[rev-vdW-DF2] monoclinic Mo2Te3 in C2/m: mass density = 7.77 g/cm3, energy above the lowest-energy combination of other phases = 140 meV per atom, DOS at the Fermi level = 0.62 per eV per atom
[r²SCAN] cubic NaIrCdH6 in F-43m: mass density = 5.78 g/cm3, E_coh = 2.69 eV/atom
[r²SCAN] hexagonal HfWN2 in P63/mmc: mass density = 14.96 g/cm3, energy above the lowest-energy combination of other phases = 468 meV per atom, E_coh = 6.81 eV/atom, DOS at the Fermi level = 0.18 per eV per atom
[r²SCAN] GeAs in I41/a: mass density = 4.85 g/cm3, energy above the lowest-energy combination of other phases = 149 meV per atom, E_coh = 3.29 eV/atom; vs lab value: GeAs (tetragonal high-pressure phase (distorted NaCl), quenched, I4mm): density 6.1 g/cm³ (X-ray density)
[r²SCAN] CsSr3Ni8Ge2As6 in P4/mmm: mass density = 6.25 g/cm3, energy above the lowest-energy combination of other phases = 34 meV per atom, E_coh = 4.02 eV/atom, DOS at the Fermi level = 0.61 per eV per atom
[r²SCAN] monoclinic Ag2Au3Sc5O10 in C2/m: mass density = 7.17 g/cm3, energy above the lowest-energy combination of other phases = 8 meV per atom, E_coh = 5.70 eV/atom
[r²SCAN] monoclinic Sc18Zr6TaAl15C32 in Cm: mass density = 4.32 g/cm3, E_coh = 6.37 eV/atom, DOS at the Fermi level = 0.091 per eV per atom
[r²SCAN+rVV10] orthorhombic Rh2Se3 in Pbcn: mass density = 8.11 g/cm3, energy above the lowest-energy combination of other phases = -17 meV per atom, E_coh = 4.47 eV/atom, DOS at the Fermi level = 0.06 per eV per atom
[r²SCAN] orthorhombic ZnAlPS in Pca21: mass density = 3.22 g/cm3, energy above the lowest-energy combination of other phases = 6 meV per atom, E_coh = 3.72 eV/atom
[r²SCAN] monoclinic MgZnGeSeBrCl3 in Pm: mass density = 3.26 g/cm3, energy above the lowest-energy combination of other phases = 28 meV per atom, E_coh = 3.15 eV/atom
[r²SCAN] rhombohedral AcMgFe7Sc15S32 in R3m: mass density = 3.27 g/cm3, energy above the lowest-energy combination of other phases = 55 meV per atom, E_coh = 5.18 eV/atom
[r²SCAN+rVV10] orthorhombic ZnBeI4 in Pnma: mass density = 4.69 g/cm3, energy above the lowest-energy combination of other phases = 28 meV per atom, E_coh = 2.53 eV/atom